{"formula": "ilmenite-type zinc metasilicate", "sg": "R-3", "xc": "HSE06 hybrid DFT", "calculated band gap [eV]": 5.94}
{"formula": "MgThAsN", "sg": "P4/nmm", "xc": "r2SCAN meta-GGA", "density [g/cm³]": 7.11, "energy above competing phases [meV/atom]": -68, "cohesive energy [eV/atom]": 5.32}
{"formula": "CaCs₂Cl₄", "sg": "I4/mmm", "xc": "HSEsol", "formation energy [eV per atom]": -2.38}
{"formula": "Ce6PtZrO15", "sg": "Fmmm", "xc": "r2SCAN meta-GGA", "formation energy [eV per atom]": -3.40}
{"formula": "AgGaSi3H2Br2Cl", "sg": "C2/m", "xc": "HSE06 hybrid DFT", "remark": "or more", "hole mass in HSE06, in the heaviest direction [mₑ]": 50}
{"formula": "K3Ti8Sb6Te4", "sg": "R-3m", "xc": "r2SCAN+rVV10", "density [g/cm³]": 5.20, "energy above competing phases [meV/atom]": 88, "cohesive energy [eV/atom]": 3.99, "states at Fermi level [per eV per atom]": 0.45}
{"formula": "CdBi₂O₆", "sg": "P321", "xc": "r2SCAN meta-GGA", "net magnetic moment [μB per atom]": 0.00}
{"formula": "YCdGaGe", "sg": "P-3m1", "xc": "r2SCAN meta-GGA", "formation energy [eV per atom]": -0.51}